Computed values

Q: What does PW91 give for half-Heusler BiCuMg?
A: The density of states within about 0.2 eV of the Fermi energy is 0.199 states/eV per atom and the avg. Fermi velocity vF is 7.896 10⁵ m/s.

Q: What does GGA-PBE give for hexagonal Ga2Nb in P6/mmm, #191?
A: The density of states within about 0.2 eV of the Fermi energy is 0.530 states/eV per atom and the avg. Fermi velocity vF is 4.422 10⁵ m/s.